{"formula": "ordered Hg0.2Zn0.8Te", "sg": "Cm, no. 8", "xc": "DFT (PBE)", "unit-cell parameter a [angstrom]": 7.680, "lattice constant b [angstrom]": 4.434, "cell parameter along the c axis [angstrom]": 18.33}
{"formula": "C5Hf6", "sg": "C2/m, no. 12", "xc": "r²SCAN+rVV10", "mean density of states in a window of roughly ±0.4 eV centred on E_F [states/eV per atom]": 0.210}
{"formula": "(11-20)-oriented In2MgN4Ti surface", "sg": "P-6m2, no. 187", "case": "5.3 Å thick film", "xc": "DFT (PBEsol)", "VBM depth below vacuum [eV]": 4.5}
{"formula": "Ga2GeTe4", "case": "neutral gallium monovacancy (site 1 of 2) in a sheet, supercell size: 28 atoms", "xc": "DFT (PBEsol)", "remark": "doubtful", "vacuum work function [eV]": 5.0}
{"formula": "Al3CuNi2", "sg": "Cmmm, no. 65", "xc": "MACE-MPA-0 (machine-learned potential)", "ΔE_f [eV atom⁻¹]": -0.5}
{"formula": "alpha-NaAlO2", "sg": "R-3m", "case": "(11-20) surface, 8.6 Å film", "xc": "DFT (r2SCAN)", "electron affinity χ [eV]": 1.4}
{"formula": "(110)-oriented fcc Cu surface", "case": "5.0 Å thick film", "experiment": "work function 4.7 eV (fcc, (110) face)", "xc": "DFT (PBEsol)", "vacuum work function [eV]": 4.6}
{"formula": "MgScAlO4", "sg": "R3m", "xc": "DFT (PBE)", "unit-cell parameter a [angstrom]": 3.267, "cell parameter along the c axis [angstrom]": 25.07, "ρ [g cm⁻³]": 3.444, "average nearest-neighbor distance ⟨d_NN⟩ [angstrom]": 1.945, "shortest interatomic contact [angstrom]": 1.868}
{"formula": "ordered Sn0.25Si0.75C", "sg": "P3m1, no. 156", "case": "neutral tin monovacancy, biaxial ε_∥ = -1.5%, (0001) plane in the ordered lattice's basis, cell size 32 atoms", "xc": "DFT (r2SCAN)", "remark": "doubtful: the moment doesn't fit the electron count, so bands are partly filled on this k-mesh", "total magnetization of the cell [Bohr magnetons]": 1.068, "largest on-site spin moment [Bohr magnetons]": 0.417}
{"formula": "BrCs2I5Sn", "sg": "I4mm, no. 107", "case": "niobium dopant on a tin site, substituted fraction x = 1/4", "xc": "DFT (r2SCAN)", "unit-cell parameter a [angstrom]": 8.330, "cell parameter along the c axis [angstrom]": 11.54, "average distance from the impurity site to the 6 nearest atoms [angstrom]": 2.779, "change in cell volume per atom [%]": -0.838}
{"formula": "Mg2TiGeO6", "sg": "R3", "xc": "DFT (PBE)", "ΔE_f [eV atom⁻¹]": -2.5}
{"formula": "ScZnAlO4", "sg": "R3m", "case": "Sn substituting for Al, 1 in 4", "xc": "DFT (PBE)", "remark": "doubtful: it includes the strain energy of another functional's geometry", "energy of substitution [eV]": 5.9}
{"formula": "(001)-oriented rutile-type CrO2 surface", "case": "5.8 Å thick film", "xc": "DFT (r2SCAN)", "VBM depth below vacuum [eV]": 6.7}
{"formula": "Ag", "sg": "Fm-3m, no. 225", "xc": "rev-vdW-DF2", "average v_F [10⁵ m/s]": 14.33}
{"formula": "CoFe", "sg": "C2/m, no. 12", "case": "neutral iron monovacancy (next to 4 Co and 4 Fe), Co-rich environment, 24 atoms per supercell", "xc": "DFT (PBE)", "ΔE_f [eV]": 1.9}
{"formula": "(10-10)-oriented C3NbTa2 surface", "sg": "P-3m1, no. 164", "case": "5.4 Å thick film", "xc": "revPBE", "remark": "doubtful: it includes the strain energy of another functional's geometry", "specific surface energy [J/m^2]": 3.2}